Within HSE06 on r2SCAN geometries, a Ga atom (bonded to 4 O; 3.88 Å from the defect) at an O vacancy (charge 0; the missing O was bonded to 1 In, 2 Ga and 1 Zn; nearest metals Ga at 1.6 Å, In at 2.1 Å, Ga at 2.2 Å, Zn at 2.5 Å and Ga at 2.9 Å) in low-density a-InGaZnO$_{4}$ (ρ = 4.75 g/cm³) (remark: such values missed their lab check; a learned potential made the glass) is found to have a ⁷¹Ga quadrupole coupling constant (C_Q) of 9.0 MHz.
W on Ti's site in TiN (Fm-3m) was studied in optB86b-vdW on r2SCAN geometries (remark: not checked against measurements), where its W impurity formation energy, referenced to bulk W and bulk Ti equals 3.46 eV.
The recoil ejection of Br from the surface of surface obtained by adding 3.4 HBr units per nm² to clean Si(100) with p(2×2) dimer buckling (kick along the outward normal to the Br atom, which has 1 Br-Si bond to the surface and is outermost, 1.18 nm² cell at 0 K, one trajectory after a recoil of 5.01 eV) was studied in r2SCAN molecular dynamics, where its maximum restoring force on the Br atom equals 2.30 eV/Å, its outward normal displacement of Br at peak force equals 0.75 Å, its zenith angle of the direction of travel as the ejected Br clears the surface equals 21 °, its surface-parallel component of the Br kinetic energy at escape equals 0.09 eV, its slab kinetic energy as the Br atom clears the surface equals 0.42 eV and its maximum atomic displacement in the slab as the Br atom clears the surface equals 0.35 Å.
Within B2GP-PLYP-D3(BJ)//ωB97X-D3(BJ), the gas-phase ion-pair dissociation e⁻ + C$_{2}$HCl$_{3}$ → CCl$_{2}$CCl⁺ + H⁻ + e⁻ (parent molecule: trichloroethylene) (remark: not checked against measurements) is found to have an E$_{th}$ (thermochemical, 0 K) of 12.88 eV.